First-principles data

Q: What does DFT-r2SCAN give for Mg-site B in Mg1 O1 (Fm-3m, no. 225) (charge +1, atom: Mg with 6 O at 2.00 to 2.17 Å and 1 B at 2.44 Å, 2.4 Å from the defect)?
A: The ground-state Bader charge of Mg is 1.66 e and the defect-induced change in the Bader charge on magnesium is -0.01 e.